First-principles data

We ran PBEsol on Sb2Y3Al3N8 (Pm) (remark: doubtful: it includes the strain energy of another functional's geometry) and found that its heat of formation is -1.10 eV atom⁻¹.
We ran vdW-DF2 on scheelite-type LuVO4 (I41/a) (remark: doubtful: it includes the strain energy of another functional's geometry) and found that its heat of formation is -3.25 eV atom⁻¹.